Computed values

gaseous NbOBr, name: bromooxoniobium
functional: ωB97M-V without VV10//ωB97X-D3(BJ)
net dipole moment: 4.60 D

Al [Fm3̄m], freestanding 2.66-nm-diameter nanowire oriented along the [110] direction, longitudinal transport at 300 K, 99 atoms per period
functional: PBEsol on rescaled r2SCAN geometries
remark: not checked against measurements; the k-mesh may miscount a channel
ballistic conductance for a Fermi level shift of -0.2 eV: 75.6 G₀
ballistic conductance for a Fermi level shift of -0.1 eV: 74.6 G₀
ballistic conductance for a Fermi level shift of +0.1 eV: 69.8 G₀
ballistic conductance for a Fermi level shift of +0.2 eV: 69.5 G₀

a-InGaZnO₄, O atom (bonded to 2 Ga and 1 Zn; to 1 In, 2 Ga and 2 Zn without the defect; 2.70 Å from the defect) at an O vacancy (charge +2; the missing O was bonded to 2 In and 1 Ga; nearest metals Ga at 2.4 Å, In at 2.5 Å, In at 2.5 Å, Ga at 3.0 Å and Zn at 3.1 Å)
functional: HSE06 on r2SCAN geometries
remark: such values missed their lab check; a learned potential made the glass
electric quadrupole coupling constant C_Q of the O-17 nucleus: -3.42 MHz

4H-CSi, Zn at an interstitial site, 4H, q = +2
functional: PBEsol
minimum principal value of the onsite force-constant tensor Φ_ii of the zinc atom: 20.3 eV/Å²
intermediate principal value of the onsite force-constant tensor Φ_ii of the zinc atom: 20.3 eV/Å²
maximum principal value of the onsite force-constant tensor Φ_ii of the zinc atom: 20.6 eV/Å²

Cu2O(100) with 5.6 bridging OH per nm² (a model of copper's native oxide), reaction O-H* + HfCp2Cl2 → O-Hf(C5H5)2Cl* + HCl (HfCp2Cl2 = dichlorobis(cyclopentadienyl)hafnium), 1.43 nm² cell
functional: r2SCAN+rVV10
remark: this method missed its lab check on barriers
barrier height measured from the adsorbed state: 0.63 eV
ΔE_TS (vs. separated reactants): -0.64 eV

gas-phase dissociation SnEt4 → SnEt3 + C2H5
functional: B2GP-PLYP-D3(BJ)//ωB97X-D3(BJ)
remark: not checked against measurements
BDE at 0 K: 2.73 eV

HfO₂:Sr (Pca2₁, 3.12% cation-site substitution, 1.56% of O sites vacant for charge balance), in-plane lattice fixed to the polar phase's (111) plane at +1% biaxial strain, most stable orientation of this phase, one Hf₃₁SrO₆₃ special quasirandom structure
functional: r2SCAN+rVV10
remark: not checked against measurements
energy relative to the polar o-phase (Pca2_1) film: 0.0 meV per formula unit

w-InN, In-site Zn, charge state -1, free-carrier scattering neglected, directionally averaged
functional: r2SCAN + T-matrix and Boltzmann transport
remark: this method missed its lab check on dopants that give free carriers; the defect's scattering is probably a little low
lattice thermal conductivity (LTC) with 1 × 10^17 defects/cm^3 at T = 300 K: 118 W/(m K)
k_L (300 K, defect conc. 1e18 cm⁻³): 117 W/(m K)
phonon contribution to the thermal conductivity at 300 K with 1 × 10¹⁹ defects per cm³: 113 W/(m K)
lattice thermal conductivity (LTC) with 1 × 10^20 defects/cm^3 at T = 300 K: 87.3 W/(m K)
lattice part of the thermal conductivity at 300 K with 1 × 10²¹ defects per cm³: 41.0 W/(m K)

gas-phase electron-impact dissociative ionization e + SiH(OH)₂ → Si(OH)₂⁺ + H + 2e
functional: ωB97M-V//ωB97X-D3(BJ)
remark: not checked against measurements
thermochemical onset at 0 K: 10.67 eV

Ag [Fm-3m], free-standing 1.23 nm thick (100) film, 6 atomic layers
functional: RPBE on rescaled r2SCAN geometries
remark: not checked against measurements
formation energy per atom relative to the parent bulk crystal at 0 K: 0.112 eV/atom
(E − E_bulk)/A at 0 K (A the nominal surface area): 0.61 J/m²

pristine Ru(0001), N atom (bonded to 2 C and Zr, and to Ru of the surface; one of 3 alike) of intact adsorbed Zr(NMe2)4, coverage 0.99 × 10¹⁴ cm⁻²
functional: r2SCAN ΔSCF on r2SCAN+rVV10 geometries
remark: its lab check passed, but had no case like this
N 1s core-level binding energy relative to E_F (calibrated against one experimental peak): 398.61 eV

VO(OiPr)3 adsorbed on bare Cu(111), intact molecule, surface coverage 0.67 nm^-2
functional: vdW-DF2
remark: the same calculation in r2SCAN+rVV10 missed its lab check
adsorption energy (negative if bound): -1.04 eV